## Sr<sub>3</sub>CaZr<sub>4</sub>O<sub>12</sub> (P-42m, no. 111)
GGA-PBEsol results
remark: doubtful: the cell and its end members may not have kept one structure
energy of mixing from SrZrO3 and CaZrO3 in the I4/mcm structure: 2.313 meV/atom

## SrCaZr2O6 (I-42m)
r2SCAN0 results
remark: doubtful: it includes the strain energy of another functional's geometry
energy of mixing from SrZrO3 and CaZrO3 in the I4/mcm structure: -0.201 meV/atom